DFT results

formula  case  method  remark  result
initially bare TiN(111), ending in Ti, then modified (N replaced by 3 Cl: 3.2 per nm²)  recoil ejection of Cl from the surface, kick along the outward normal to the Cl atom, which has 3 Cl-Ti bonds to the surface and is outermost, 0.93 nm² cell at 0 K, one trajectory after a recoil of 5.047 eV  r2SCAN molecular dynamics  -  outward z-displacement of Cl at time 10.07 fs 0.51 Å; outward z-displacement of Cl at time 21.82 fs 1.05 Å; outward z-displacement of Cl at time 35.43 fs 1.58 Å; outward z-displacement of Cl at time 48.54 fs 2.02 Å; outward z-displacement of Cl at time 65.38 fs 2.52 Å; outward z-displacement of Cl at time 85.03 fs 3.02 Å
surface obtained by adding 14.2 Cl atoms per nm² to bare W(110)  recoil ejection of Cl from the surface, kick along the outward normal to the Cl atom, which has 1 Cl-W bond to the surface and is outermost, 0.85 nm² cell at 0 K, one trajectory after a recoil of 4.749 eV  r2SCAN molecular dynamics  -  outward z-displacement of Cl at time 10.28 fs 0.51 Å; outward z-displacement of Cl at time 22.55 fs 1.04 Å; outward z-displacement of Cl at time 37.29 fs 1.55 Å; outward z-displacement of Cl at time 55.07 fs 2.05 Å; outward z-displacement of Cl at time 75.74 fs 2.52 Å; outward z-displacement of Cl at time 102.5 fs 3.05 Å
initially bare amorphous InGaZnO4, then modified (added HCl: 1.7 per nm²)  recoil ejection of Cl from the surface, kick along the outward normal to the Cl atom, which has 1 Cl-Ga bond to the surface and lies 0.61 Å below the highest atom, 1.16 nm² cell at 0 K, one trajectory after a recoil of 5.158 eV  r2SCAN molecular dynamics  a learned potential made the glass  outward z-displacement of Cl at time 115.3 fs 3.52 Å